Computed values

At the r²SCAN+rVV10 level, K2Se3 (space group Cmc21) shows a formation energy of -0.96 eV per atom. According to DFT (PBEsol), La3AlBr3 (space group Pm-3m, #221) has a resistivity at 300 K of a square wire 8 nm wide of 76.8 μΩ cm. According to DFT (PBEsol), LaMgCu (space group P-62m) has a logarithmic mean energy of the phonons that couple of 8.9 meV, a London penetration depth without defects of 81 nm, a coherence length without defects of 78 nm, a spread of the superconducting gap over the Fermi surface of 23 % and a product of λ and the phonons' mean square energy of 100 meV². At the DFT (r2SCAN) level, YCl3 (space group P63/m, #176) shows a net magnetic moment of 0.00 μB per atom. According to r²SCAN, averaged at 300 K, ordered In0.5Ga0.5S (space group P63mc, #186) has a mean hole mass of 0.62 mₑ. According to rev-vdW-DF2, LiAl(CN2)2 (space group C222, #21) has a calculated least direct gap of 4.45 eV. At the r²SCAN+rVV10 level, Cd2CSe2Br4 (space group P2/m, #10) shows a calculated Kane energy of the transition across the least direct gap of 0.00 eV. At the hybrid DFT (HSE06) level, TaF5 (space group C2/m) (remark: without LO-TO splitting) shows a highest zone-center phonon frequency of 755 cm⁻¹. At the BSE on r²SCAN level, (NO2)BF4 (space group P1) shows a linear dichroism of the N K edge of 23.083 Mb and a depth of the N K edge's first peak under the conduction band by the Bethe-Salpeter equation of 9.4 eV. At the DFT-LDA level, Sc2OsIn (space group Fm-3m, #225) shows a calculated band gap of 0.00 eV. At the PBE0 level, BP (space group R3m) shows a net magnetic moment of 0.00 μB per atom. At the PBE against the same structure level, LaIrP (space group I41md) (compare: structure) shows an energy in PBE above the lower structure in its try's report of 31 meV per atom. According to DFT (r2SCAN), Sc6FeTe2 (space group P-62m, #189) has a density of 4.86 g/cm³, a cohesive energy of 4.36 eV/atom and a states at Fermi level of 0.845 per eV per atom. At the DFT (r2SCAN) level, NiP2 (space group Pnnm) shows a formation energy of -0.44 eV per atom. Measurements on NiP2 (C2/c) find a formation enthalpy of -30.9 kcal/mol, or -0.447 eV/atom (298 K). At the r²SCAN+rVV10 level, BiSbTeS2 (space group R-3m, #166) shows a density of 6.19 g/cm³, an energy above competing phases of 29 meV/atom and a cohesive energy of 3.10 eV/atom. At the DFT (r2SCAN) level, KBa2NbS4F2 (space group P-1) shows an electronic permittivity by r2SCAN of 3.56. At the DFT (r2SCAN) level, Rb3(N3)Cl2 (space group C2/m) shows a net magnetic moment of 0.00 μB per atom. At the r²SCAN+D4 level, Hg2SbF7 (space group C2) shows a volume of 18.1 Å³ per atom. According to r²SCAN, for the best-conducting or the mean polarisation, ZrNbS6 (space group Pm, #6) (wavelength: 633, thickness: 10) has an energy of the lowest plasmon for the best-conducting or the mean polarisation of 1.08 eV. At the r²SCAN, averaged at 300 K level, Ba2HfPoO6 (space group R-3, #148) shows a mean hole mass of 0.49 mₑ. At the hybrid DFT (HSE06) level, Sr3GaN3 (space group P63/m, #176) shows a calculated least direct gap of 1.55 eV, a density of 4.65 g/cm³ and an energy above competing phases of -21 meV/atom. As measured, it has a density of 4.616 g/cm³ (hexagonal, 235 K, calculated from X-ray cell). According to DFT (r2SCAN), ScCuBe2 (space group R-3m, #166) has a volume of 12.5 Å³ per atom. According to r²SCAN+D4, MoOCl4 (space group P-1, #2) has a formation energy of -1.30 eV per atom. Measurements on MoOCl4 (phase not stated) find a formation enthalpy of -153 kcal/mol (298 K). At the r²SCAN+rVV10 level, KNaLi12S7 (space group P-6, #174) shows a volume of 15.6 Å³ per atom.